Ru(0001) (clean surface), O atom (bonded to C, and to Ru of the surface; accepting an H bond from O) of intact adsorbed acetylacetone (enol), coverage 0.99 per nm² / PBEsol ΔSCF on r²SCAN+rVV10 geometries (remark: not checked against measurements) / core-level O 1s binding-energy shift (relative to O bonded to C in gaseous Hacac, after adding the adsorbate-free surface's work function) -0.87 eV
In-Ga-Zn oxide (amorphous, 4:2:3 metal atomic ratio), O atom (bonded to 3 In and 1 Zn; 2.81 Å from the defect) at interstitial H (charge +1; as a hydroxyl; nearest metals Zn at 2.3 Å, In at 2.6 Å, In at 2.6 Å, Zn at 2.6 Å and In at 3.0 Å) / LAK on r²SCAN geometries (remark: such values missed their lab check; a learned potential made the glass; the structure isn't a minimum in HSE06; includes a lasting rearrangement of the glass) / oxygen-17 quadrupolar coupling C_Q 2.09 MHz
reaction 5/3 WSi2(s) + W(CH3)6(g) → 10/3 SiC(s) + 8/3 WC(s) + 9 H2(g) / optB88-vdW//rev-vdW-DF2 (remark: this method missed its lab check, putting depositions too far uphill) / electronic energy of reaction -2.98 eV / reaction free energy at 200 °C with each gas at 1 bar -8.64 eV / reaction free energy at 300 °C with each gas at 1 bar -9.47 eV / reaction free energy at 400 °C with each gas at 1 bar -10.31 eV
an isolated pair of neutral Ca and Tl atoms, lowest electronic state found, head-on collision, by centre-of-mass energy / scalar-relativistic r²SCAN (remark: not checked against measurements) / distance of closest approach at 300 eV 0.884 angstrom / distance of closest approach at 1000 eV 0.642 angstrom / distance of closest approach at 3000 eV 0.452 angstrom
V_O defect in amorphous In-Ga-Zn oxide, In/Ga/Zn = 2/1/1, mean over O sites bonded to 2 In + 1 Ga + 1 Zn / r2SCAN (remark: a learned potential made the glass; not checked against measurements) / site energy relative to the O-site mean in charge state +2 0.05 eV
the gas-phase dissociative ionization e⁻ + Mo(EtCp)2H2 → Mo(EtCp)2H⁺ + H + 2 e⁻ / r²SCAN-D4//ωB97X-D3(BJ) (remark: not checked against measurements; a ground state's spin is unsure) / thermochemical onset at 0 K 8.54 eV
free-standing (010) slab of polar orthorhombic (Pca21) Hf₀.₅Zr₀.₅O₂ with 6 cation layers, polar axis c, Hf and Zr in alternate planes, with 1 × (3 O replaced by 2 N) on each face per 27 Å² cell / one-shot HSE06 on r²SCAN+rVV10 orbitals and geometries (remark: not checked against measurements; the k-mesh can miss a band edge) / electron affinity Eea of the termination with the higher vacuum energy, using the bulk conduction band edge 2.38 eV / depth of the bulk conduction band minimum below vacuum on the lower-vacuum-level side 0.99 eV
neutral In atom interacting with a neutral La atom in vacuum, lowest electronic state found, spin-unrestricted / scalar-relativistic r²SCAN / ⟨S²⟩ at 0.35 Å 0.00 / ⟨S²⟩ at 0.4 Å 0.00 / ⟨S²⟩ at 0.45 Å 0.00 / ⟨S²⟩ at 0.5 Å 0.00 / ⟨S²⟩ at 0.6 Å 3.01 / ⟨S²⟩ at 0.7 Å 2.01